Calculated properties

| Compound | Symmetry | Case | Method | Remark | Result |
|---|---|---|---|---|---|
| C4H10N2O4 | P2_1/c | - | rVV10 | doubtful | hole mass (harmonic mean over directions) 3.100 m_e |
| antimony trioxide (Sb2O3) | P6_3mc | at a pressure of 12 GPa | DFT-PBEsol | - | mean electron effective mass 0.27 electron masses |